| formula | case | method | remark | calculated band gap (at the transition state) [eV] |
|---|---|---|---|---|
| polar orthorhombic (Pca21) HfO2 with Ce on 12.5% of the cation sites | (111) film at -2% biaxial strain, one quasi-random Hf28Ce4O64 cell, uniform polarization reversal through the tetragonal structure | HSE06 on r2SCAN+rVV10 geometries | the tetragonal structure is distorted | 4.0 |
| polar o-HfO₂ co-doped on the cation sublattice with Al (6.25%) and Nb (6.25%) | (001) thin film, in-plane biaxial strain 0%, one Hf₂₈Al₂Nb₂O₆₄ quasirandom supercell, homogeneous ferroelectric switching along the polar/spacer layer-exchange path | HSE06 on r2SCAN+rVV10 geometries | - | 4.7 |